formula & symmetry & case & theory & remark & result \\
\hline
Ti$_{4}$CdC$_{2}$As & #187 & - & DFT-PBEsol & - & V/N 14 Å3/atom \\
Tl$_{2}$BaCd$_{2}$Se$_{4}$ & #12 & - & MGGAC & - & orientationally averaged effective hole mass (harmonic average) 0.945 m_e \\
TaNb$_{4}$Ru$_{5}$ & #10 & +2.4% uniaxial strain along [001], other dimensions held & DFT-PBEsol & doubtful & strain-induced change in total energy 9.444 meV atom⁻¹ \\
Sb$_{3}$AsP$_{12}$ & #160 & - & PET-OMAD-S (machine-learned potential) & doubtful: it includes the strain energy of another functional's geometry & E$_{f}$ 0.1 eV/atom \\